According to rev-vdW-DF2, a (11-20)-oriented yttrium fluoroselenide surface [P63/mmc] (9.9 Å film) has a conduction band minimum below the vacuum level of 4.5 eV.
At the BEEF-vdW level, a sheet of BiSb2GaSe6 [Cm] (1 layer) (remark: doubtful) shows a conduction band minimum below the vacuum level of 5.2 eV.
At the WC level, a sheet of hafnium molybdate shows a conduction band minimum below the vacuum level of 5.4 eV.
According to GGA-PBEsol, neutral Pb on the Ge site (PbGe) in a sheet of PbGe2Br6 (27-atom cell) has a conduction band minimum below the vacuum level of 4.2 eV.